compound, symmetry, method, phonon resistivity ρph perpendicular to c at T = 300 K [μΩ-cm], phonon resistivity ρph parallel to c at T = 300 K [μΩ-cm], electron-phonon coupling parameter, mean free path of electrons at 300 K [nm]
ScMg2Sb, P4/mmm, r2SCAN, 17.44, 20.35, 0.382, 7.115